Simulation summary

[r2SCAN] PbTh (space group #149): magnetization M = 0.00 μ_B/atom
[r2SCAN] F₄FeLi (space group #2): magnetization M = 0.00 μ_B/atom